Computed values

[r2SCAN+rVV10] bilayer of ZrSSe (S-Zr-Se from the bottom) on ZrSSe (Se-Zr-S from the bottom) in AcB AcB stacking, atomic planes listed from the bottom, A/B/C for anions and a/b/c for cations (remark: not checked against measurements): VB edge position at Γ relative to E_vac on the upper side = -6.245 eV, projected weight of the highest-energy valence band state on layer 1 from the bottom = 50 %, projected weight of the highest-energy valence band state on layer 2 from the bottom = 50 %, CB edge position (M point) vs. top vacuum level = -5.256 eV, contribution of layer 1 from the bottom to the conduction band minimum = 50 %, contribution of layer 2 from the bottom to the conduction band minimum = 50 %
[HSE06 on r2SCAN+rVV10 geometries] bilayer of BiTeBr (Te-Bi-Br from the bottom) on BiTeBr (Br-Bi-Te from the bottom) in AcB CbA stacking, atomic planes listed from the bottom, A/B/C for anions and a/b/c for cations (remark: not checked against measurements): VB edge position at Γ relative to E_vac on the upper side = -6.628 eV, projected weight of the highest-energy valence band state on layer 1 from the bottom = 50 %, projected weight of the highest-energy valence band state on layer 2 from the bottom = 50 %, Γ-point CB edge position vs. top vacuum level = -4.797 eV, contribution of layer 1 from the bottom to the conduction band minimum = 50 %, contribution of layer 2 from the bottom to the conduction band minimum = 50 %
[r2SCAN+rVV10] bilayer of GaSe-type GaInS2 (S-Ga-In-S from the bottom) on HfSe2 in AbC BccB stacking, registry given bottom first, anions in caps, strained to a shared lattice constant a (remark: not checked against measurements): VB edge position at Γ relative to E_vac on the upper side = -6.244 eV, projected weight of the highest-energy valence band state on layer 1 from the bottom = 100 %, projected weight of the highest-energy valence band state on layer 2 from the bottom = 0.00 %, CB edge position (M point) vs. top vacuum level = -5.387 eV, contribution of layer 1 from the bottom to the conduction band minimum = 99 %, contribution of layer 2 from the bottom to the conduction band minimum = 1 %
[r2SCAN+rVV10] monolayer HfSe2 on a polar monolayer of CuBiP2Se6, √3×√3 on 1×1 cells, rotated by 30°, the polar layer strained to fit, the polar layer's dipole away from HfSe2, which lies on its side without the Cu (remark: not checked against measurements): valence band maximum relative to the vacuum above, at Γ in the supercell's folded zone = -5.918 eV, projected weight of the highest-energy valence band state on layer 1 from the bottom = 2 %, projected weight of the highest-energy valence band state on layer 2 from the bottom = 98 %, conduction-band minimum relative to the vacuum above (M point, folded supercell BZ) = -4.969 eV, contribution of layer 1 from the bottom to the conduction band minimum = 2 %, contribution of layer 2 from the bottom to the conduction band minimum = 98 %
[r2SCAN+rVV10] GaInS₂Se monolayer (α-In₂Se₃ type, S-Ga-Se-In-S bottom to top), relaxed from a polar start, tetrahedral metal below and octahedral metal above (remark: not checked against measurements; another form is lower than the polar one): vacuum-aligned VBM (top-side vacuum, at fractional distance 0.17 from Γ to M) = -6.808 eV, Γ-point CB edge position vs. top vacuum level = -5.958 eV
[LDA] a bilayer of WSiGeN4 (N-Ge-N-W-N-Si-N from the bottom) on WSiGeN4 (N-Si-N-W-N-Ge-N from the bottom) in AbBcBbA CbBaBbC stacking, sites lettered from the bottom, anions in capitals (remark: not checked against measurements): Ev vs. top-surface vacuum level = -5.088 eV, E_CBM w.r.t. the vacuum above the top surface = -3.541 eV
[LDA] 6-layer WS₂ in AbA CaC BcB CaC AbA BcB stacking, atomic planes listed from the bottom, A/B/C for anions and a/b/c for cations (remark: not checked against measurements): Ev vs. top-surface vacuum level = -5.392 eV, E_CBM w.r.t. the vacuum above the top surface = -4.495 eV
[r2SCAN+rVV10] bilayer of GaSe-type Ga2SSe (S-Ga-Ga-Se from the bottom) on GaS in AbbA CaaC stacking, registry given bottom first, anions in caps, strained to a shared lattice constant a (remark: not checked against measurements): vacuum-aligned VBM (upper-side vacuum as zero, at 0.14 of the Γ-to-K path) = -5.912 eV, projected weight of the highest-energy valence band state on layer 1 from the bottom = 53 %, projected weight of the highest-energy valence band state on layer 2 from the bottom = 47 %, CBM with respect to the top-surface vacuum level (at 0.96 of the distance from Γ to M) = -3.584 eV, contribution of layer 1 from the bottom to the conduction band minimum = 77 %, contribution of layer 2 from the bottom to the conduction band minimum = 23 %
[rev-vdW-DF2 with spin-orbit coupling] ZrSSe(S-Zr-Se)/ZrS₂ in AbC BcA stacking, ZrSSe on top and its atoms listed from the bottom, registry given bottom first, anions in caps, strained to a shared lattice constant a (remark: not checked against measurements): VB edge position at Γ relative to E_vac on the upper side = -5.826 eV, projected weight of the highest-energy valence band state on layer 1 from the bottom = 0.00 %, projected weight of the highest-energy valence band state on layer 2 from the bottom = 100 %, CB edge position (M point) vs. top vacuum level = -5.578 eV, contribution of layer 1 from the bottom to the conduction band minimum = 63 %, contribution of layer 2 from the bottom to the conduction band minimum = 37 %
[PBEsol] AlGaSeTe₂ monolayer (α-In₂Se₃ type, Te-Al-Se-Ga-Te bottom to top), relaxed from a polar start, tetrahedral metal below and octahedral metal above (remark: not checked against measurements; the polar form is unstable; another form is lower than the polar one): Ev vs. top-surface vacuum level = -5.407 eV, E_CBM w.r.t. the vacuum above the top surface = -4.878 eV
[HSE06 on r2SCAN+rVV10 geometries] bilayer of WSiGeN4 (N-Ge-N-W-N-Si-N from the bottom) on WSi2N4 in AbBcBbA CbBaBbC stacking, registry given bottom first, anions in caps, strained to a shared lattice constant a (remark: not checked against measurements): VB edge position at Γ relative to E_vac on the upper side = -4.911 eV, projected weight of the highest-energy valence band state on layer 1 from the bottom = 99 %, projected weight of the highest-energy valence band state on layer 2 from the bottom = 1 %, conduction band minimum at K relative to the top vacuum level = -2.976 eV, contribution of layer 1 from the bottom to the conduction band minimum = 0.00 %, contribution of layer 2 from the bottom to the conduction band minimum = 100 %
[r2SCAN+rVV10] bilayer of GaSe-type Ga2SSe (S-Ga-Ga-Se from the bottom) on ZrS2 in AbC BccB stacking, registry given bottom first, anions in caps, strained to a shared lattice constant a (remark: not checked against measurements): vacuum-aligned VBM (upper-side vacuum as zero, at 0.17 of the Γ-to-K path) = -6.061 eV, projected weight of the highest-energy valence band state on layer 1 from the bottom = 10 %, projected weight of the highest-energy valence band state on layer 2 from the bottom = 90 %, CB edge position (M point) vs. top vacuum level = -5.062 eV, contribution of layer 1 from the bottom to the conduction band minimum = 99 %, contribution of layer 2 from the bottom to the conduction band minimum = 1 %
[LDA] a 3-layer stack of α-In2Se3-type In2S3 (fourfold side up) in AcBbA BaCcB CbAaC stacking, sites lettered from the bottom, anions in capitals (remark: not checked against measurements; rough, as the gap is nearly or fully closed): Ev vs. top-surface vacuum level = -4.250 eV, E_CBM w.r.t. the vacuum above the top surface = -4.293 eV
[r2SCAN+rVV10] 2D heterojunction of monolayer ZrS₂ and polar α-In₂Se₃-structured monolayer In₂Te₃, 2×2 on √3×√3 R30°, polar layer lattice-matched by strain and polarized away from ZrS₂, contact on its octahedral side (remark: not checked against measurements): valence band maximum relative to the vacuum above (at 0.40 of the way from Γ to K in the supercell's folded zone) = -5.808 eV, projected weight of the highest-energy valence band state on layer 1 from the bottom = 100 %, projected weight of the highest-energy valence band state on layer 2 from the bottom = 0.00 %, conduction-band minimum (CBM) at Γ in the folded zone, measured from the upper vacuum level = -5.313 eV, contribution of layer 1 from the bottom to the conduction band minimum = 1 %, contribution of layer 2 from the bottom to the conduction band minimum = 99 %
[LDA] P-InS/SnSe₂ with GaSe-type InS above SnSe₂, AbC AbbA stacking, registry given bottom first, anions in caps, strained to a shared lattice constant a (remark: not checked against measurements): Ev vs. top-surface vacuum level = -6.158 eV, E_CBM w.r.t. the vacuum above the top surface = -5.433 eV
[LDA] van der Waals heterobilayer of ZnBr₂ (CdI₂ structure) on HfSe₂, antiparallel, in AbC BaC stacking, registry given bottom first, anions in caps, strained to a shared lattice constant a (remark: not checked against measurements): Ev vs. top-surface vacuum level = -5.470 eV, E_CBM w.r.t. the vacuum above the top surface = -5.228 eV
[LDA] a bilayer of MoSiGeN4 (N-Ge-N-Mo-N-Si-N from the bottom) on MoSi2N4 in AbBcBbA BcCaCcB stacking, sites lettered from the bottom, anions in capitals, strained to a common lattice (remark: not checked against measurements): Ev vs. top-surface vacuum level = -4.760 eV, E_CBM w.r.t. the vacuum above the top surface = -3.921 eV
[PBEsol] an SnS-type monolayer of PbSnTe2 (Sn and Te above, Pb and Te below), relaxed from a polar start (remark: not checked against measurements; it has no polar well): Ev vs. top-surface vacuum level = -4.331 eV, E_CBM w.r.t. the vacuum above the top surface = -3.528 eV
[HSE06 on r2SCAN+rVV10 geometries] an antiparallel bilayer of GaSe-type InS in AbbA CbbC stacking, sites lettered from the bottom, anions in capitals (remark: not checked against measurements): vacuum-aligned VBM (upper-side vacuum as zero, at 0.18 of the Γ-to-K path) = -6.658 eV, projected weight of the highest-energy valence band state on layer 1 from the bottom = 50 %, projected weight of the highest-energy valence band state on layer 2 from the bottom = 50 %, Γ-point CB edge position vs. top vacuum level = -4.380 eV, contribution of layer 1 from the bottom to the conduction band minimum = 50 %, contribution of layer 2 from the bottom to the conduction band minimum = 50 %
[r2SCAN+rVV10] antiparallel bilayer of GaSe-type AlS on PtS₂ in AbC AccA stacking, registry given bottom first, anions in caps, strained to a shared lattice constant a (remark: not checked against measurements): vacuum-aligned VBM (upper-side vacuum as zero, at 0.27 of the Γ-to-K path) = -6.135 eV, projected weight of the highest-energy valence band state on layer 1 from the bottom = 57 %, projected weight of the highest-energy valence band state on layer 2 from the bottom = 43 %, CBM with respect to the top-surface vacuum level (at 0.46 of the distance from Γ to M) = -4.422 eV, contribution of layer 1 from the bottom to the conduction band minimum = 98 %, contribution of layer 2 from the bottom to the conduction band minimum = 2 %
[HSE06 on r2SCAN+rVV10 geometries] HfSSe (S-Hf-Se from the top) on HfS₂ in the AbC AbC stacking, registry given bottom first, anions in caps, strained to a shared lattice constant a (remark: not checked against measurements): VB edge position at Γ relative to E_vac on the upper side = -6.275 eV, projected weight of the highest-energy valence band state on layer 1 from the bottom = 0.00 %, projected weight of the highest-energy valence band state on layer 2 from the bottom = 100 %, CB edge position (M point) vs. top vacuum level = -4.901 eV, contribution of layer 1 from the bottom to the conduction band minimum = 76 %, contribution of layer 2 from the bottom to the conduction band minimum = 24 %
[HSE06 on r2SCAN+rVV10 geometries] a bilayer of GaSe-type Ga2SeTe (Se-Ga-Ga-Te from the bottom) on ZrSe2 in AbC AbbA stacking, sites lettered from the bottom, anions in capitals, strained to a common lattice (remark: not checked against measurements): VB edge position at Γ relative to E_vac on the upper side = -5.322 eV, projected weight of the highest-energy valence band state on layer 1 from the bottom = 0.00 %, projected weight of the highest-energy valence band state on layer 2 from the bottom = 100 %, CB edge position (M point) vs. top vacuum level = -4.631 eV, contribution of layer 1 from the bottom to the conduction band minimum = 98 %, contribution of layer 2 from the bottom to the conduction band minimum = 2 %
[rev-vdW-DF2] bilayer of BiTeI (Te-Bi-I from the bottom) on BiTeI (I-Bi-Te from the bottom) in AcB CaB stacking, atomic planes listed from the bottom, A/B/C for anions and a/b/c for cations (remark: not checked against measurements): Ev vs. top-surface vacuum level = -5.705 eV, E_CBM w.r.t. the vacuum above the top surface = -4.602 eV
[rev-vdW-DF2 with spin-orbit coupling] parallel two-layer stack with SnSe₂ (AbC) below and CdCl₂ (BcA) above, registry given bottom first, anions in caps, strained to a shared lattice constant a (remark: not checked against measurements): VB edge position at Γ relative to E_vac on the upper side = -6.035 eV, projected weight of the highest-energy valence band state on layer 1 from the bottom = 100 %, projected weight of the highest-energy valence band state on layer 2 from the bottom = 0.00 %, CB edge position (M point) vs. top vacuum level = -5.407 eV, contribution of layer 1 from the bottom to the conduction band minimum = 99 %, contribution of layer 2 from the bottom to the conduction band minimum = 1 %
[LDA] a parallel bilayer of MgCl2 on SnS2 in AbC BcA stacking, sites lettered from the bottom, anions in capitals, strained to a common lattice (remark: not checked against measurements): Ev vs. top-surface vacuum level = -6.729 eV, E_CBM w.r.t. the vacuum above the top surface = -5.291 eV
[optB86b-vdW] GaSe-prototype InS (one layer) over a polar α-In₂Se₃-prototype Ga₂Se₃ monolayer, 1×1/1×1 supercell, strain on the polar layer, polarization pointing toward GaSe-type InS, which sits on the polar layer's fourfold-coordinated side (remark: not checked against measurements): Ev vs. top-surface vacuum level = -5.263 eV, E_CBM w.r.t. the vacuum above the top surface = -4.822 eV
[LDA] bilayer of GaSe-type GaInSe2 (Se-In-Ga-Se from the bottom) on SnSe2 in AbC AbbA stacking, registry given bottom first, anions in caps, strained to a shared lattice constant a (remark: not checked against measurements): Ev vs. top-surface vacuum level = -5.690 eV, E_CBM w.r.t. the vacuum above the top surface = -5.122 eV
[HSE06 on r2SCAN+rVV10 geometries] single-layer SnS-type Si₂SSe with upper Si/S and lower Si/Se atoms, geometry optimization started from a polar phase (remark: not checked against measurements; another form is lower than the polar one): VB edge position at Γ relative to E_vac on the upper side = -5.681 eV, conduction band minimum at Y relative to the top vacuum level = -3.705 eV
[rev-vdW-DF2 with spin-orbit coupling] bilayer of GaSe-type GaInS2 (S-In-Ga-S from the bottom) on ZrS2 in AbC BaaB stacking, registry given bottom first, anions in caps, strained to a shared lattice constant a (remark: not checked against measurements): vacuum-aligned VBM (upper-side vacuum as zero, at 0.24 of the Γ-to-K path) = -6.227 eV, projected weight of the highest-energy valence band state on layer 1 from the bottom = 32 %, projected weight of the highest-energy valence band state on layer 2 from the bottom = 68 %, CB edge position (M point) vs. top vacuum level = -5.124 eV, contribution of layer 1 from the bottom to the conduction band minimum = 99 %, contribution of layer 2 from the bottom to the conduction band minimum = 1 %
[r2SCAN+rVV10] a bilayer of PtSSe (S-Pt-Se from the bottom) on PtSSe (Se-Pt-S from the bottom) in AcB CbA stacking, sites lettered from the bottom, anions in capitals (remark: not checked against measurements): vacuum-aligned VBM (upper-side vacuum as zero, at 0.25 of the Γ-to-K path) = -5.384 eV, projected weight of the highest-energy valence band state on layer 1 from the bottom = 50 %, projected weight of the highest-energy valence band state on layer 2 from the bottom = 50 %, conduction band minimum at 0.73 of the way along Γ–K relative to the top vacuum level = -4.336 eV, contribution of layer 1 from the bottom to the conduction band minimum = 50 %, contribution of layer 2 from the bottom to the conduction band minimum = 50 %
[rev-vdW-DF2 with spin-orbit coupling] parallel bilayer of H-WTe2 on GaS in AbbA CaC stacking, registry given bottom first, anions in caps, strained to a shared lattice constant a (remark: not checked against measurements): valence band maximum at the K point with respect to the top-surface vacuum level = -4.683 eV, projected weight of the highest-energy valence band state on layer 1 from the bottom = 0.00 %, projected weight of the highest-energy valence band state on layer 2 from the bottom = 100 %, conduction band minimum at K relative to the top vacuum level = -3.966 eV, contribution of layer 1 from the bottom to the conduction band minimum = 0.00 %, contribution of layer 2 from the bottom to the conduction band minimum = 100 %
[LDA] bilayer of GaSe-type GaInS2 (S-In-Ga-S from the bottom) on SnSe2 in AbC AbbA stacking, registry given bottom first, anions in caps, strained to a shared lattice constant a (remark: not checked against measurements): Ev vs. top-surface vacuum level = -5.654 eV, E_CBM w.r.t. the vacuum above the top surface = -5.039 eV